Calculated properties

## N-Nb$_2$O$_5$(20$\bar{1}$) (C2/m), terminated by O (out of NbO), with Nb (out of NbO$_2$), 2 O (out of NbO$_2$), Nb (out of NbO) and 2 O beneath
r²SCAN results
surface energy: 0.8 J/m²

## YB$_3$O$_6$ (Ibam), vacant O site, Wyckoff site 16k, x = 0.15, y = 0.4, z = 0.15, growth conditions minimizing the defect formation energy
r²SCAN with HSE06 band edges results
formation energy with Fermi level in mid gap: 1.79 eV

## SrAl2Sb2O7 (R32), interstitial H
r²SCAN with HSE06 band edges results
remark: further charges may be stable
transition level above valence band (+1/-1): 3.12 eV
transition level below conduction band (+1/-1): 1.25 eV

## alpha-B$_6$O
r²SCAN with HSE06 band edges results
p type limit above valence band: -1.33 eV
n type limit below conduction band: -1.21 eV